Crystal  Space group  Case  Functional  Result
Ce2(CN2)NCl  Cmmm  -  r2SCAN meta-GGA  nearest neighbours (C–N) 1.23 Å; nearest neighbours (Ce–N) 2.32 Å; nearest neighbours (Ce–Cl) 3.23 Å
Al2BiSb  I-42d  calculated at 600 K  r2SCAN+rVV10  lattice thermal conductivity (a) 8.0 W/(m K); lattice thermal conductivity (b) 8.0 W/(m K); lattice thermal conductivity (c) 7.2 W/(m K)
K2ZrGe2O7  C2/c  calculated at 600 K  r2SCAN meta-GGA  frequency below which heat is carried (50%) 59 cm-1; frequency below which heat is carried (90%) 304 cm-1
ZrTi2Pt4Sb4  I-42m  hole carriers  HSE06 + SOC  Seebeck coefficient at 900 K (doping 1e+18 per cm³) 762 μV/K; Seebeck coefficient at 900 K (doping 1e+19 per cm³) 571 μV/K; Seebeck coefficient at 900 K (doping 1e+20 per cm³) 374 μV/K; Seebeck coefficient at 900 K (doping 1e+21 per cm³) 186 μV/K
Sc2InIrO8  Cmmm  calculated at 600 K  r2SCAN meta-GGA  lattice thermal conductivity within one 100 nm grain (a) 4.1 W/(m K); lattice thermal conductivity within one 100 nm grain (b) 2.9 W/(m K); lattice thermal conductivity within one 100 nm grain (c) 3.9 W/(m K)
Ti4PdZn  P4/mmm  -  r2SCAN meta-GGA  electron phonon coupling lambda 0.41; three lowest branches share of lambda 34 %; superconducting temperature 0.37 K; superconducting temperature anisotropic 0.43 K; superconducting temperature by McMillan's formula 0.44 K; superconducting temperature by Allen and Dynes formula 0.45 K
LiNbO3-type lithium metatantalate  -  hole carriers  PBEsol on HSE06 bands + SOC  drift mobility at 300 K 5.3 cm²/(V s); weighted mobility at 300 K 51 cm²/(V s); diffusion coefficient at 300 K 0.14 cm²/s; momentum relaxation time at 300 K 8.7 fs; acoustic branches share of resistance to nearest 5 percent 10; conductivity mass at 300 K 2.9 m_e
LiBr·H2O  Cmcm  -  r2SCAN meta-GGA  strongest infrared line 3538 cm-1; strongest infrared line's intensity 967 km/mol; total infrared intensity 3343 km/mol; highest polar longitudinal frequency 3577 cm-1